First-principles data

| crystal | symmetry | system | theory | remark | result |
|---|---|---|---|---|---|
| monoclinic HfO2 | - | oxygen vacancy complexed with scandium incorporated on the hafnium sublattice, on the O site with 3 Hf neighbours at a mean 2.08 Å, net spin 1 μB at charge 0 and 0 μB at charge -1, in a metastable form at charge -1 | HSE06 | such barriers missed their lab check, and real ones can be far lower | classical electron capture barrier at charge 0 from the configuration coordinate diagram 0.01 eV; non-radiative electron-capture barrier by Marcus theory, starting from charge state 0 0.01 eV |
| adlayer of Cp on Al/Cu-terminated θ-CuAl2(101) | - | 1.88 nm² cell | RPBE//rev-vdW-DF2 | not checked against measurements | mean reaction energy per adsorbate for forming the adlayer from CH4(g) and H2(g), at 4.8 nm⁻² 7.39 eV; mean reaction energy per adsorbate for forming the adlayer from CH4(g) and H2(g), at 5.3 nm⁻² 7.64 eV |
| metathesis reaction SiHCl3 + In(CH3)3 → SiCl3CH3 + InH(CH3)2 in the gas phase | - | - | transition-state theory with Eckart tunneling on CCSD(T)//ωB97X-D3(BJ) | not checked against measurements; its basis overbinds saddles with such heavy atoms, so the barrier is probably too low | decadic logarithm of the reaction rate constant in cm³ per molecule per second at 100 °C in the high-pressure limit -28.4; decadic logarithm of the reaction rate constant in cm³ per molecule per second at 200 °C in the high-pressure limit -25.8; decadic logarithm of the reaction rate constant in cm³ per molecule per second at 300 °C in the high-pressure limit -24.0; decadic logarithm of the reaction rate constant in cm³ per molecule per second at 400 °C in the high-pressure limit -22.7 |
| θ-Al2O3 | C2/m | aluminum vacancy complexed with nitrogen incorporated on the oxygen sublattice, charge -2, spin 1, on the Al site with 4 O at a mean 1.77 Å and the O site with 3 Al at a mean 1.83 Å, about Cs symmetry, nucleus: N with 2 Al at 1.93 Å, part of the defect and with the most spin | HSE06 | - | a_iso(¹⁴N) 26.6 MHz; nitrogen-14 anisotropic hyperfine parameter (A∥ − a)/2 -21.3 MHz; ¹⁴N nuclear quadrupole coupling constant -6.38 MHz; asymmetry parameter of the electric-field-gradient (EFG) tensor 0.06; Voronoi spin population of the atom 1.755 electrons; s-projected spin magnetization within the atom's PAW sphere 0.042 electrons |
| [Bi(C2H3O2)2(H2O)5]+ in water | - | distorted dodecahedral, singlet, ligand bound by 3 carboxyl O; ligand, in any protonation state: acetate | B3LYP-D4/C-PCM with no outer waters | - | shortest distance from Bi to a coordinated carboxyl O atom 2.323 angstrom; longest Bi–O(carboxyl) bond length 2.459 angstrom; min. Bi–water bond length 2.550 angstrom; length of the longest bismuth–water bond 2.696 angstrom |
| cristobalite-like GeSe2 | I-42d | lead incorporated on the germanium sublattice, in the growth that favours it most, with chemical potentials relative to the elements of -1.36 eV for Pb and -0.9 eV for Ge | r²SCAN+rVV10 with HSE06 band edges | not checked against measurements | E_form at the VBM (q = +2) 1.41 eV; E_form at the VBM (q = +1) 1.58 eV; E_form at the VBM (q = 0) 1.18 eV; E_form at the VBM (q = -1) 2.75 eV; E_form at the VBM (q = -2) 4.31 eV; E_form (E_F at midgap) 1.18 eV |
| Cl/Si0.5Ge0.5(100)-(2×1) at a coverage of one Cl on each dimer atom | - | etch step H(g) → H (on the site's neighbour Si), with the surface's Ge-Si parted (the first reaction of H• near the Ge-Si back bond of (*Si)2(*SiCl)GeCl), near the site: one Si that starts bonded to Si at 2.34, Ge at 2.39, Ge at 2.40 and Ge at 2.40 Å, 1.22 nm² cell | HSE06-D3(BJ)//r²SCAN+rVV10 with a ωB97M-V cluster correction | not checked against measurements; one random arrangement of the alloy | reactant adsorption energy (negative if bound) -0.02 eV; ΔE_rxn from isolated reactants to product -1.13 eV |
| nitrided SiO2/Si0.75Ge0.25(110) (strained to Si) | - | added O atom (bonded to 2 Si at 1.60 to 1.64 Å with an angle of 141°; 0.1 Å into the amorphous SiO2 from the interface) at an N dangling bond (backed by two Si) with O in place of the N (charge 0; 0.1 Å into the amorphous SiO2 from the interface) in a stack | PBEsol ΔSCF on HSE06 geometries | atoms' shifts narrowly missed their lab check; one small model of the interface | ΔBE(O 1s) vs. the interior mean of defect-free amorphous SiO2 -1.07 eV; O 1s ΔBE (initial-state part, ref. mean BE inside a-SiO2 without the defect) -0.04 eV; core-hole screening part of the oxygen 1s XPS peak shift from the mean position inside the defect-free amorphous SiO2 layer -1.03 eV |
| low-cristobalite SiO2(101) (single-silanol coverage: 4.9 nm⁻²) | - | band of the bend of OH bonded to Si (mixed with the Si-O stretch of OH bonded to Si; motion of the slab's own bonds; one mode per cell) at the reacting site before the step O-SiMe3* + SiH(NMe2)3 → O-SiH(NMe2)2* + SiMe3(NMe2) (earlier: SiMe3(NMe2) binds at O-H and loses NMe2 as HNMe2), 1.6 nm² cell | rev-vdW-DF2 | not checked against measurements | I_IR per cell (E ⊥ surface) 4.7 km/mol |
| (001)-oriented polar orthorhombic Hf0.5Zr0.5O2 (space group Pca2_1) between short-circuited nitrogen-terminated TiN(111) electrodes | - | 8 cation planes thick, ordered alloy, rock-salt TiN strained to fit the film, abrupt single-domain model, polarization counted from cubic fluorite, with 1 O removed for each outermost cation at its top interface, polarized away from the top interface, at the interface that the polarization points toward | r²SCAN+rVV10 | not checked against measurements; the film reconstructed here | surface density of contacts between the film's Zr and the electrode's N 7.6 per nm²; min. contact length (film Zr to electrode N) 2.27 angstrom; mean contact distance between the film's zirconium and the electrode's nitrogen atoms 2.55 angstrom; surface density of contacts between the film's Zr and the electrode's Ti 11.4 per nm²; min. contact length (film Zr to electrode Ti) 3.11 angstrom; mean contact distance between the film's zirconium and the electrode's titanium atoms 3.48 angstrom |
| amorphous Ga2O3 | - | O atom (bonded to 3 Ga; 3.87 Å from the defect) at interstitial H (charge -1; as a hydroxyl; nearest metals Ga at 2.4 Å, Ga at 2.5 Å, Ga at 2.6 Å, Ga at 2.6 Å and Ga at 2.9 Å) | r²SCAN | such values missed their lab check; a learned potential made the glass; metals trap two of the electrons; includes a lasting rearrangement of the glass | nuclear quadrupole coupling constant C_Q of ¹⁷O 5.20 MHz; EFG tensor asymmetry 0.64 |
| bare Co(0001) | - | Co atom (in C5H5Co; bonded to 5 C, and to 3 Co of the surface) of the adsorbed product of the step Co(C5H5)(CO)* → Co(C5H5)* + CO* (earlier: CoCp(CO)2 dissociates at its bond to CO), coverage 1.19 per nm² | RPBE ΔSCF on r²SCAN+rVV10 geometries | not checked against measurements; the product may have lower forms; about the mean of a spin-split line; less sure for a transition metal in a compound | core-level Co 2p3/2 binding-energy shift (relative to Co bonded to 7 C in gaseous CoCp(CO)2, after adding the adsorbate-free surface's work function) -3.30 eV |
| the reaction SiH3Cl* → SiH3* + Cl* on Si-terminated TaSi2(10-12) precovered with 3.9 N(CH3)2 per nm² | - | 1.53 nm² cell | r²SCAN+rVV10//rev-vdW-DF2 | the same calculation in rev-vdW-DF2 missed its lab check on clean surfaces' barriers; the surface itself rearranges; the layer rearranges into a higher form than its reference, and a lower one may exist | transition-state energy relative to the separately adsorbed products 1.67 eV |
| (0001) surface of GaN, three quarters of its topmost gallium atoms capped by OH and the remainder by H2O, following adsorption of 5.7 HF per square nanometer | - | 1.05 nm² cell | r²SCAN+rVV10 | a rebuilt layer, which a real surface needn't reach; the polar slab has an unscreened field; the starting surface has a lower form | mean Bader charge before the modification, lifted surface Ga bonded to 2 F of the added atoms 1.74 e; ⟨q_Bader⟩ after modification, lifted surface Ga bonded to 2 added F 2.10 e; average pre-modification Ga–N bond distance over the unbroken backbonds of lifted surface Ga coordinated to 2 added F 1.945 angstrom; average length of the remaining back bonds to N on the modified surface, for lifted surface Ga binding 2 added F 2.048 angstrom |
| gas-phase dissociative electron attachment e⁻ + Nb(O)H(OiPr)2 → NbH(OiPr)2 + O⁻ | - | - | PBE0-D3(BJ)//ωB97X-D3(BJ) | not checked against measurements | thermodynamic threshold (T = 0 K) 6.06 eV |
| reaction Al(acac)(CH3)* → Al(CH3)* + acac* on Al/Cu-terminated η2-CuAl(001) (axes b < c < a) | - | acac: acetylacetonate | harmonic transition-state theory on RPBE//rev-vdW-DF2 | - | log10 of the forward rate coefficient in s⁻¹ at 200 °C 1.3; log10 of the forward rate coefficient in s⁻¹ at 300 °C 3.8; log10 of the forward rate coefficient in s⁻¹ at 400 °C 5.5; log₁₀(k_−1/s⁻¹), reverse step, per site with θ = 1 for each reacting adsorbate, T = 300 °C 6.9 |
| free-standing (001) slab of monoclinic (P21/c) Hf0.5Zr0.5O2 with 6 cation layers | - | Hf and Zr in alternate planes, 2×1 cell, bare, doped with 2 Lu for Hf and 1 O vacancy per 53 Å² cell, dopants in the outermost cation layer at the face with the lower vacuum level before doping | r²SCAN+rVV10 | not checked against measurements | layer-resolved mean bond-vector change on doping, cation layer 1 from the higher-E_vac face of the pristine film 0.02 angstrom; layer-resolved mean bond-vector change on doping, cation layer 2 from the higher-E_vac face of the pristine film 0.02 angstrom; layer-resolved mean bond-vector change on doping, cation layer 3 from the higher-E_vac face of the pristine film 0.04 angstrom; layer-resolved mean bond-vector change on doping, cation layer 4 from the higher-E_vac face of the pristine film 0.08 angstrom; layer-resolved mean bond-vector change on doping, cation layer 5 from the higher-E_vac face of the pristine film 0.17 angstrom; layer-resolved mean bond-vector change on doping, cation layer 6 from the higher-E_vac face of the pristine film 0.65 angstrom |
| a free-standing (011) film of 8 cation layers cut from antipolar orthorhombic (Pbca) Hf0.5Zr0.5O2 | - | indexed on a 10.0 × 5.2 × 5.1 Å cell, Hf and Zr in alternate planes, with 6 H2O taken up on each face per 73 Å² cell | LDA on r²SCAN+rVV10 geometries | the same calculation in r2SCAN+rVV10 missed its lab check | surface energy (mean of both faces, relative to the crystal and free H2O at 0 K) -0.49 J m-2; E_ads per H2O on the clean slab (negative if exothermic) -1.872 eV |
| amorphous Ga-Zn oxide (Ga:Zn = 2:1) | - | Zn atom (bonded to 3 O; to 4 O without the defect; 2.46 Å from the defect) at an O vacancy holding one H (charge +1; as H on metal; the missing O was bonded to 2 Ga and 2 Zn; nearest metals Ga at 1.7 Å, Ga at 2.2 Å, Zn at 2.5 Å, Zn at 2.5 Å and Zn at 2.9 Å) | r²SCAN | not checked against measurements; a learned potential made the glass; without the cell's charged background, about 0.2 eV higher per unit of positive charge; with the core hole its sign may differ | Zn 1s binding energy shift in the initial-state approximation, relative to the Zn mean in the pristine film 0.52 eV; Zn 1s binding energy shift in the initial-state approximation, relative to the same atom without the defect 0.57 eV |
| silicon-rich amorphous SiN:H containing 13 at.% hydrogen (modeled as Si52N56H16) | - | reaction Si-Si + HCl → Si-Cl + H-Si of one molecule with one Si-Si bond, at one 2.41 Å bond picked as typical, with the attacked Si bonded to 1 H, 2 N and 1 Si, and the leaving Si to 3 N and 1 Si at angles of 107°, 110° and 111° to the bond | r²SCAN+rVV10 | the glass is a bond-switching model | zero-point correction ΔE_ZPE for the intact molecule adjacent to the bond before reaction (vs. isolated molecule and pristine glass) 0.06 eV; ZPE correction to ΔE_rxn (relative to the separated gas molecule and glass) 0.12 eV |
| dissociation of adsorbed AlH3(N(CH3)3) into adsorbed AlH3 and adsorbed N(CH3)3 on Mo(110) with 5.3 Br nm⁻² preadsorbed | - | 1.12 nm² cell | harmonic transition-state theory on r²SCAN+rVV10//rev-vdW-DF2 | the same calculation in rev-vdW-DF2 missed its lab check on clean surfaces' barriers; the layer rearranges into a higher form than its reference, and a lower one may exist; it may split as it lands; only an estimate, as no saddle converged; may be too fast, as any rise to the separated fragments isn't counted | log10 of the forward rate coefficient in s⁻¹ at 200 °C -5.9; log10 of the forward rate coefficient in s⁻¹ at 300 °C -2.4; log10 of the forward rate coefficient in s⁻¹ at 400 °C 0.1 |
| third intermediate in the aqueous cleavage of the Si-N bond of SiF3-NHSiH3 (a cluster model of silicon nitride) by F⁻ | - | 6 further explicit waters, etchant at 1 mol/L, associative path; at this point: adduct | B3LYP-D4/C-PCM | - | Si–N distance to the leaving group 1.960 angstrom; internuclear separation R(Si–O) of the new bond 1.819 angstrom; entering group–reaction centre–leaving group bond angle 90 ° |
| the reaction Ru(acac)2(CO)2* → Ru(acac)(CO)2* + acac* on Ru(0001) precovered with 5.7 NH per nm² | - | 1.59 nm² cell, acac: acetylacetonate | harmonic transition-state theory on optB88-vdW//rev-vdW-DF2 | the same calculation in rev-vdW-DF2 missed its lab check on clean surfaces' barriers; DFT didn't follow the whole path; may be too fast, as any rise to the separated fragments isn't counted | log10 of the forward rate coefficient in s⁻¹ at 200 °C 5.2; log10 of the forward rate coefficient in s⁻¹ at 300 °C 6.8; log10 of the forward rate coefficient in s⁻¹ at 400 °C 7.9 |
| crystalline InGaZnO4 (R3m) at a substitutional Mn doping level of 1.4×10²¹/cm³ (Zn-site fraction 11.1%) | - | crystal with Ga and Zn in separate layers, periodic array of neutral dopants, at the undoped r2SCAN lattice, no spin-orbit coupling | LAK on r²SCAN geometries | not checked against measurements | total moment μ_tot per dopant 5 μB; local magnetic moment of Mn 4.45 μB; contribution of Mn's neighbours to the magnetic moment 0.21 μB |
| In₁ on CH3-passivated Si(111) (one CH3 per top Si atom) | - | unreacted with the surface | PBEsol | the same calculation in r2SCAN+rVV10 missed its lab check | adsorption energy relative to the isolated gas-phase atom (positive = exothermic) 0.22 eV |
| molybdenum nitride (MoN) | Pnma | V_Mo–C complex, C next to 1 N, host N displaced off the lattice sites, including the vacancy's formation, C taken from CH4 with release of H2, removed Mo referred to the pure element | r²SCAN | not checked against measurements; the defect's cell may have distorted, which slightly raises its energy | heat of solution without zero-point correction 4.86 eV; dissolution energy including zero-point vibrational energy 4.33 eV |
| argutite (GeO2) | - | scandium incorporated on the germanium sublattice, charge 0, spin 1/2, about Cs symmetry, nucleus: O with 2 Ge at 1.95 to 1.97 Å and 1 Sc at 2.16 Å, with the most spin | r²SCAN on HSE06 geometries | - | e²qQ/h for ¹⁷O -4.00 MHz; Voronoi spin population of the atom 0.453 electrons |
| vapor-phase oxidative addition (OA) step Ru(CH2CHCHCH2)(CO)2 + H2O → RuH(CH2CHCHCH2)(OH)(CO)2 | - | - | r²SCAN-D4//ωB97X-D3(BJ) | the same calculation in ωB97M-V missed its lab check on transition metals' reaction enthalpies; a species has a lower, rearranged form | H(products) − H(reactants) at 298 K -1.2 kJ mol⁻¹ |
| gaseous VHEt3 | - | name: triethylhydridovanadium | ωB97M-V without VV10//ωB97X-D3(BJ) | not checked against measurements | electronic contribution to the mean static polarizability 18.4 Å3 |
| Zn2SnO4 (P4122) with Ta at 1.5×10²¹ cm⁻³ on 12.5% of Sn sites | - | periodic array of neutral dopants, at the undoped r2SCAN lattice, no spin-orbit coupling | HSE06 on r²SCAN geometries | not checked against measurements | Fermi energy measured from the bottom of the conduction band in the dopant-free host with as many added electrons and a uniform neutralizing background 1.439 eV |
| HfAl2O5 (amorphous) | - | reaction Hf-O + NH3 → Hf-NH2 + H-O of one molecule with one Hf-O bond, at one 2.12 Å bond picked as typical, with the attacked Hf bonded to 6 O, and the leaving O to 2 Al and 1 Hf at angles of 117° and 132° to the bond | r²SCAN+rVV10 | a learned potential made the glass; other bonds change too; the attacked bond doesn't fully break | change in zero-point energy from the isolated gas molecule and empty glass to the transition state 0.11 eV; ZPE correction to ΔE_rxn (relative to the separated gas molecule and glass) 0.13 eV |
| IrCl(CO)3* → IrCl(CO)2* + CO* on Ir(111) with 5.8 CO/nm² preadsorbed | - | 1.03 nm² cell | r²SCAN+rVV10//rev-vdW-DF2 | the same calculation in rev-vdW-DF2 missed its lab check on clean surfaces' barriers; the layer rearranges into a higher form than its reference, and a lower one may exist | reaction barrier measured from the adsorbed reactant 0.24 eV; E_TS relative to the gas-phase reactant -2.85 eV; transition-state energy relative to that on the clean surface, both referenced to the gas phase 1.08 eV |